Computed values

crystal	space group	case	functional	offset ΔQ of the potential energy curve minima for charge states -2 and -3 [amu^½ Å]	maximum ionic displacement between the -2 and -3 charge states [angstrom]
α-Al2O3	R-3c	Mo on Al's site, net spin 1 μB at charge -2 and 0 μB at charge -3	HSE06	1.08	0.08